Simulation summary

| crystal | space group | case | method | remark | result |
|---|---|---|---|---|---|
| RbAuC2N2 | R-3 | - | PBE | - | calculated band-gap energy 3.37 eV |
| (100) Cu3In2AlO6 surface | C2/m, No. 12 | 7.0 Å film | PBEsol | - | specific surface energy 1.79 J m-2 |
| ordered Sn0.75Ge0.25O2 | Cmmm, No. 65 | neutral oxygen vacancy defect (Vac_{O}) (site 1 of 3), 24-atom cell, from the pure elements | r2SCAN | doubtful: it includes the strain energy of another functional's geometry | defect formation energy 4.52 eV |
| (010) Fe3Ni2 surface | Fmmm, No. 69 | 7.5 Å film | PBEsol | - | work function 4.82 eV |